Computed values

At the r²SCAN level, Be$_2$Ni [Fddd, no. 70] shows a shear modulus of 77 GPa and a Young's modulus of 202 GPa.
According to r2SCAN+rVV10, CoCaOS [P6$_3$mc, no. 186] has a shear modulus of 38 GPa and a Young's modulus of 99 GPa.
According to r²SCAN, Al$_4$Fe$_5$ [I4/mmm, no. 139] has a shear modulus of 62 GPa and a Young's modulus of 161 GPa.
According to r²SCAN, Mn5Pd [Cmmm] has a shear modulus of 53 GPa and a Young's modulus of 133 GPa.